compound & symmetry & system & method & net moment [μB per atom] \\
\hline
Li2MnCl4 & Fmmm & +3% (001) biaxial strain & DFT-LDA & 0.0 \\